Formula & Symmetry & Theory & Remark & Result \\
\hline
tetragonal CrRh$_4$CuIn$_2$ & P4/mmm & r2SCAN meta-GGA & - & mean atoms-in-molecules (AIM) charge on Cr 0.98 e; mean atoms-in-molecules (AIM) charge on Rh -0.62 e; mean atoms-in-molecules (AIM) charge on Cu 0.17 e; mean atoms-in-molecules (AIM) charge on In 0.67 e \\
rhombohedral Rb$_4$LiCe$_3$S$_8$ & R-3m & r²SCAN+rVV10 & - & net magnetic moment μ 0.06 μB/atom \\
rhombohedral Y$_8$C$_3$NSe$_3$ & R-3m & r2SCAN meta-GGA & - & ε$_2$^inter(3 eV) 4.6; ε$_2$^inter(5 eV) 7.3 \\
MgTa2O6 & Pbcn & r2SCAN meta-GGA & - & electric field gradient V$_{zz}$ at Mg -0.47 ×10²¹ V/m²; magnesium electric field gradient (EFG) asymmetry parameter 0.67; abs(C$_Q$) for Mg 2.25 MHz; highest ν$_{NQR}$(Mg) 0.629 MHz; electric field gradient V$_{zz}$ at Ta 15.6 ×10²¹ V/m²; tantalum electric field gradient (EFG) asymmetry parameter 0.50 \\
BaMgAgGe2 & I-4m2 & r2SCAN meta-GGA & - & optical dielectric constant (real part, 633 nm) 2.7; Im(ε) at 633 nm 14 \\
rhombohedral K$_2$TaTe$_3$O$_{12}$ & R-3m & r2SCAN meta-GGA & - & T$_{vis}$ of a 10 nm film 94 %; hyperbolic bandwidth 0.00 eV; interband ε$_2$ averaged over 800–2500 nm 1.5 \\
K2CeAg2Se4 & C2/m & r²SCAN+rVV10 & - & band gap pressure coefficient 15.1 meV/GPa; computed band-gap deformation potential dE_g/d ln V -0.53 eV; computed V(∂E$_g$^dir/∂V) -0.56 eV; bulk modulus (K) 35.2 GPa \\
orthorhombic ScCu$_5$Al$_7$ & Imm2 & r2SCAN meta-GGA & metallic, and in good metals electrons carry most of the heat & B/G ratio 1.52; longitudinal acoustic velocity 6.83 km/s; shear wave velocity 4.05 km/s; mean acoustic wave velocity 4.48 km/s; Debye temp. 551 K; minimum lattice thermal conductivity 1.4 W/mK \\